Computed values

Calculations on cobalt interfacial diffusion at the coincidence-lattice interface of Cu(111) against O-terminated SiO₂ α-quartz (0001) (matched at 4:1 surface cells, rotated by 0°, SiO2 strained by 2.8% and 2.8%) with RPBE (remark: the same calculation in r2SCAN missed its lab check; an idealized interface; may depend on the cell's width) yield an E_m of the Co interstitial/interstitialcy along [1̄01] of 0.33 eV.